Compound	Space group	System	Functional	Remark	Result
CaPdNiP2	I-4m2	+3.6% uniaxial strain along [001]	DFT (r2SCAN)	-	DOS near EF (about ±0.2 eV) 0.469 states/eV per atom; strain energy per atom 10.27 meV/atom; uniaxial normal stress (compression negative) 5.652 GPa
HfCo3B	Pm-3m, No. 221	-	BEEF-vdW	without LO-TO splitting	highest-frequency Γ mode without LO–TO splitting 675 cm-1